Within GFN1-xTB (tight binding), SnGe (P6_3mc, no. 186) is found to have an energy relative to the R3m phase of -44.65 meV per atom.